Formula	Symmetry	Method	Energy of mixing from SnSi3 and SnGe3 in the Cm structure [meV/atom]
SnSi2Ge	Cm	DFT-LDA	9.329